Calculated properties

DFT-r2SCAN predicts that MoMnNi₆ (P4/mmm) has a total magnetic moment per atom of 0.00 μ_B/atom.
DFT-r2SCAN gives Zr₁₀CrSb₄As (I422) a total magnetic moment per atom of 0.00 μ_B/atom.
r2SCAN+U gives Fe₂Ti₃Sb(PO₄)₆ (P1) a total magnetic moment per atom of 0.25 μ_B/atom.
DFT-r2SCAN gives ordered Zr₀.₅Ti₀.₅Ga (P4/mmm) a total magnetic moment per atom of 0.00 μ_B/atom.
r2SCAN+rVV10 predicts that C₂₄H₂₆CuO₄ (P1̄) has a total magnetic moment per atom of 0.02 μ_B/atom.
DFT-r2SCAN gives Ba₂AgPuO₆ (I4/m) a total magnetic moment per atom of 0.00 μ_B/atom.
DFT-r2SCAN predicts that Sc3Sb2 (Pnma) has a total magnetic moment per atom of 0.18 μ_B/atom.
DFT-r2SCAN predicts that Y₈Zn₂In (C2/m) has a total magnetic moment per atom of 0.00 μ_B/atom.
DFT-r2SCAN gives SnNb(PO4)2 (C2/m) a total magnetic moment per atom of 0.00 μ_B/atom.
DFT-r2SCAN gives Y2CoRhGa (Imm2) a total magnetic moment per atom of 0.21 μ_B/atom.
DFT-r2SCAN predicts that Y₃Fe₂Ga₉ (Immm) has a total magnetic moment per atom of 0.00 μ_B/atom.
DFT-r2SCAN gives O3-type NaCrS2 (R-3m) a total magnetic moment per atom of 0.75 μ_B/atom.
DFT-r2SCAN predicts that Mn6Ge5 (C2/m) has a total magnetic moment per atom of 0.15 μ_B/atom.
DFT-r2SCAN gives YAm3N4 (Cmmm) a total magnetic moment per atom of 2.25 μ_B/atom.
DFT-r2SCAN predicts that Fe2Ni6Pt (C2/m) has a total magnetic moment per atom of 1.19 μ_B/atom.
DFT-r2SCAN gives CaFeIn₅ (P4/mmm) a total magnetic moment per atom of 0.00 μ_B/atom.